Calculations on gaseous GeH3(OMe)⁻ (doublet, anion of: methoxygermane) with ωB97X-D3(BJ) (remark: the ion is at best metastable) yield a smallest germanium–hydrogen internuclear separation (central atom to ligand) of 1.565 Å, a longest Ge–H distance from the central atom to a ligand of 1.673 Å, a r(Ge-O) of 1.993 Å, a smallest angle between two Ge–H bonds at the same Ge atom of 97 °, a maximum H–Ge–H valence angle of 106 ° and a smallest ∠(H–Ge–O) of 91 °. Calculations on gaseous GeH2⁺ (doublet, in loosely held pieces, cation of: germylene) with ωB97X-D3(BJ) yield a smallest Ge–H separation of 2.189 Å and a H-Ge-H bond angle of 20 °. Calculations on gaseous GeH3Cl⁺ (doublet, cation of: chlorogermane) with ωB97X-D3(BJ) yield a smallest germanium–hydrogen internuclear separation (central atom to ligand) of 1.513 Å, a longest Ge–H distance from the central atom to a ligand of 1.628 Å, a r(Ge-Cl) of 2.170 Å, a smallest ∠(Cl–Ge–H) of 71 °, a max. bond angle Cl-Ge-H of 111 ° and a smallest angle between two Ge–H bonds at the same Ge atom of 112 °. With ωB97X-D3(BJ), we obtain for gaseous GeH3(SMe)⁻ (doublet, anion of: (methanethiolato)germane) (remark: the ion is at best metastable) a smallest germanium–hydrogen internuclear separation (central atom to ligand) of 1.571 Å, a longest Ge–H distance from the central atom to a ligand of 1.637 Å, a r(Ge-S) of 2.573 Å, a smallest angle between two Ge–H bonds at the same Ge atom of 99 °, a maximum H–Ge–H valence angle of 103 ° and a smallest ∠(H–Ge–S) of 93 °. Calculations on gaseous GeH3(NCO)⁻ (doublet, anion of: (isocyanato)germane) with ωB97X-D3(BJ) yield a smallest germanium–hydrogen internuclear separation (central atom to ligand) of 1.556 Å, a longest Ge–H distance from the central atom to a ligand of 1.631 Å, a r(Ge-N) of 2.261 Å, a smallest angle between two Ge–H bonds at the same Ge atom of 101 °, a maximum H–Ge–H valence angle of 105 ° and a smallest ∠(H–Ge–N) of 92 °. Calculations on gaseous GeH3(NMe2) (name: (dimethylamino)germane) with ωB97X-D3(BJ) yield a smallest germanium–hydrogen internuclear separation (central atom to ligand) of 1.536 Å, a longest Ge–H distance from the central atom to a ligand of 1.549 Å, a r(Ge-N) of 1.838 Å, a smallest angle between two Ge–H bonds at the same Ge atom of 109 °, a maximum H–Ge–H valence angle of 112 ° and a smallest ∠(H–Ge–N) of 107 °. Calculations on gaseous GeH2(OH) (name: dihydrido(hydroxo)germanium) with ωB97X-D3(BJ) yield a smallest germanium–hydrogen internuclear separation (central atom to ligand) of 1.542 Å, a longest Ge–H distance from the central atom to a ligand of 1.553 Å, a r(Ge-O) of 1.787 Å, a H-Ge-H bond angle of 112 °, a smallest ∠(H–Ge–O) of 104 ° and a max. bond angle H-Ge-O of 109 °. Calculations on gaseous GeH3(OH)⁺ (doublet, cation of: hydroxygermane) with ωB97X-D3(BJ) yield a smallest germanium–hydrogen internuclear separation (central atom to ligand) of 1.516 Å, a longest Ge–H distance from the central atom to a ligand of 1.617 Å, a r(Ge-O) of 1.825 Å, a smallest angle between two Ge–H bonds at the same Ge atom of 112 °, a maximum H–Ge–H valence angle of 126 ° and a smallest ∠(H–Ge–O) of 76 °.